Simulation summary

ωB97M-V//ωB97X-D3(BJ) run on gaseous SnCl3(NH3), name: amminetrichlorotin (remark: not checked against measurements) finished: IE_ad = 7.00 eV
ωB97M-V//ωB97X-D3(BJ) run on gaseous TiO(OH), name: hydroxooxotitanium (remark: not checked against measurements) finished: IE_ad = 7.23 eV, EA (vertical) = 0.91 eV
B2GP-PLYP-D3(BJ)//ωB97X-D3(BJ) run on gaseous HCO, name: formyl radical finished: IE_ad = 8.18 eV
PBE0-D3(BJ)//ωB97X-D3(BJ) run on gaseous TiCl3, name: titanium trichloride (remark: not checked against measurements) finished: IE_ad = 8.98 eV, EA (vertical) = 1.63 eV, electron affinity E(optimized neutral) − E(optimized anion) = 2.04 eV, VDE of the anion = 2.53 eV
ωB97M-V//ωB97X-D3(BJ) run on gaseous TiCl2(NC4H8), name: dichloro(pyrrolidino)titanium (remark: not checked against measurements) finished: IE_ad = 7.59 eV
r2SCAN-D4//ωB97X-D3(BJ) run on gaseous ZrF4(CO), name: carbonyltetrafluorozirconium (remark: not checked against measurements; DFT may falsely share the charge between the ion's pieces) finished: adiabatic ionisation potential (AIP) for forming the cation as weakly bound fragments = 11.80 eV
PBE0-D3(BJ)//ωB97X-D3(BJ) run on gaseous GaMe2(CF3), name: dimethyl(trifluoromethyl)gallium (remark: not checked against measurements) finished: IE_ad = 8.80 eV, electron affinity E(optimized neutral) − E(optimized anion) = 0.59 eV, VDE of the anion = 1.55 eV
B2GP-PLYP-D3(BJ)//ωB97X-D3(BJ) run on gaseous Mo(CO)2(CNMe), name: dicarbonyl(methyl isocyanide)molybdenum (remark: not checked against measurements; a ground state's spin is unsure) finished: IE_ad = 7.10 eV
PBE0-D3(BJ)//ωB97X-D3(BJ) run on gaseous P4, name: tetraphosphorus (remark: not checked against measurements) finished: IE_ad = 9.06 eV, electron affinity E(optimized neutral) − E(optimized anion) = 0.20 eV, VDE of the anion = 1.41 eV
r2SCAN-D4//ωB97X-D3(BJ) run on gaseous Ni(CNMe), name: (methyl isocyanide)nickel (remark: not checked against measurements) finished: IE_ad = 6.60 eV
ωB97M-V//ωB97X-D3(BJ) run on gaseous Co, name: cobalt atom (remark: not checked against measurements) finished: IE_ad = 7.25 eV
B2GP-PLYP-D3(BJ)//ωB97X-D3(BJ) run on gaseous MnF3, name: manganese trifluoride (remark: not checked against measurements) finished: IE_ad = 11.72 eV, EA (vertical) = 2.49 eV, electron affinity E(optimized neutral) − E(optimized anion) = 3.69 eV, VDE of the anion = 4.97 eV
ωB97M-V//ωB97X-D3(BJ) run on gaseous ScI(OH), name: hydroxoiodoscandium (remark: not checked against measurements) finished: IE_ad = 6.55 eV
ωB97M-V//ωB97X-D3(BJ) run on gaseous Mg(NEtMe), name: (ethylmethylamido)magnesium (remark: not checked against measurements) finished: adiabatic ionization energy (rearranged cation) = 6.52 eV
r2SCAN-D4//ωB97X-D3(BJ) run on gaseous In(OiPr)2, name: diisopropoxoindium (remark: not checked against measurements; the ion is at best metastable) finished: IE_ad = 6.91 eV
PBE0-D3(BJ)//ωB97X-D3(BJ) run on gaseous CF3CO, name: trifluoroacetyl radical finished: IE_ad = 8.71 eV
ωB97M-V//ωB97X-D3(BJ) run on gaseous SnCl(NH3), name: amminechlorotin (remark: not checked against measurements) finished: IE_ad = 6.15 eV
CCSD(T)//ωB97X-D3(BJ) run on gaseous Sn(NH2)3, name: triamidotin (remark: not checked against measurements; a structure keeps a stray imaginary mode) finished: IE_ad = 6.59 eV
CCSD(T)//ωB97X-D3(BJ) run on gaseous AsFBr2, name: dibromofluoroarsine (remark: not checked against measurements) finished: IE_ad = 10.29 eV, EA (vertical) = 0.26 eV, electron affinity E(optimized neutral) − E(optimized anion) = 1.81 eV, VDE of the anion = 3.79 eV
PBE0-D3(BJ)//ωB97X-D3(BJ) run on gaseous PtI3, name: platinum triiodide (remark: not checked against measurements; a ground state's spin is unsure) finished: adiabatic ionization energy (rearranged cation) = 8.68 eV
r2SCAN-D4//ωB97X-D3(BJ) run on gaseous Cr(acac)3, name: tris(acetylacetonato)chromium (remark: not checked against measurements; a ground state's spin is unsure) finished: IE_ad = 7.10 eV, electron affinity E(optimized neutral) − E(optimized anion) = -0.01 eV, VDE of the anion = 1.58 eV
PBE0-D3(BJ)//ωB97X-D3(BJ) run on gaseous C2F, name: fluoroethynyl radical finished: IE_ad = 11.06 eV
ωB97M-V//ωB97X-D3(BJ) run on gaseous SeMe(iPr), name: isopropyl(methyl)selenium (remark: not checked against measurements) finished: IE_ad = 8.01 eV
CCSD(T)//ωB97X-D3(BJ) run on gaseous RhF3, name: rhodium trifluoride (remark: not checked against measurements; a ground state's spin is unsure) finished: IE_ad = 11.55 eV, electron affinity E(optimized neutral) − E(optimized anion) = 3.59 eV, VDE of the anion = 4.04 eV